r2SCAN+rVV10 gives an orthorhombic (Pca2_1) Hf₀.₅Zr₀.₅O₂(001) ferroelectric capacitor with O-terminated IrO₂(100) electrodes at zero bias (8 cation planes thick, ordered alloy, rutile IrO2 strained to fit the film, abrupt single-domain model, polarization counted from cubic fluorite, with 1 O removed for each outermost cation at its top interface, polarized away from the top interface, at the interface that the polarization points toward) (remark: not checked against measurements; an electrode reconstructed; the film reconstructed here) a number of contacts per unit area between film Zr and electrode Ir atoms of 7.6 per nm², a length of the shortest contact between zirconium in the film and iridium in the electrode of 2.91 Å and an avg. contact length, film Zr to electrode Ir of 3.22 Å.